{"formula": "Cr2Pu5S12", "sg": "C2/m", "xc": "r²SCAN", "magnetic moment [μB per atom]": 1.47}
{"formula": "CuZnW2O8", "sg": "P1", "xc": "r2SCAN+U", "mean Bader basin volume (Cu) [Å³]": 9.1, "mean Bader basin volume (Zn) [Å³]": 8.8, "mean Bader basin volume (W) [Å³]": 8.8, "mean Bader basin volume (O) [Å³]": 12.1}
{"formula": "Cs3TlO2", "sg": "Pmmn", "xc": "r2SCAN+rVV10", "electron mass (along a) [m_e]": 0.34, "electron mass (along c) [m_e]": 1.8, "electron mass (along b) [m_e]": 22}
{"formula": "La3Ru3Ga", "sg": "Cmcm", "xc": "r²SCAN", "nearest neighbours (Ru–Ga) [Å]": 2.57, "nearest neighbours (Ru–Ru) [Å]": 2.75, "nearest neighbours (La–Ru) [Å]": 2.83}
{"formula": "Rb2CuTaSe4", "sg": "Fddd", "xc": "r2SCAN+rVV10", "field gradient Vzz (Se) [×10²¹ V/m²]": 9.16, "field gradient's asymmetry (Se)": 0.28}
{"formula": "RbCuCdF6", "sg": "Imma", "xc": "HSE", "calculated least direct gap [eV]": 3.43}
{"formula": "MnIn2SbO8", "sg": "Cmmm", "xc": "HSE", "sizes of the largest moments within atomic spheres (Mn) [μB]": 2.59, "sizes of the largest moments within atomic spheres (O) [μB]": 0.36}
{"formula": "β-copper pyrovanadate", "xc": "r²SCAN", "hole mass (at 7° from the normal to the bc plane) [m_e]": 8.8, "hole mass (along b) [m_e]": 14, "hole mass (at 7° from c) [m_e]": 15}
{"formula": "La3Fe2Cr2CmO12", "sg": "Pmm2", "xc": "r2SCAN+U", "electron density of states mass [m_e]": 18, "effective density of conduction states at 300 K [per cm³]": 2e+21, "distance to the next conduction band of its spin [eV]": 0.00, "hole mass [m_e]": 4.7, "hole density of states mass [m_e]": 6.8, "effective density of valence states at 300 K [per cm³]": 4.4e+20}
{"formula": "MnAu14Ge", "sg": "Amm2", "xc": "r²SCAN", "nearest neighbours (Au–Ge) [Å]": 2.83, "nearest neighbours (Mn–Au) [Å]": 2.84, "nearest neighbours (Au–Au) [Å]": 2.87}
{"formula": "SrCaSn3", "sg": "Cmcm", "xc": "r²SCAN", "mean Bader charge (Sr) [e]": 1.41, "mean Bader charge (Ca) [e]": 1.37, "mean Bader charge (Sn) [e]": -0.93}
{"formula": "V6Cr2Al", "sg": "C2/m", "xc": "r²SCAN", "states at the Fermi level [per eV per atom]": 0.85}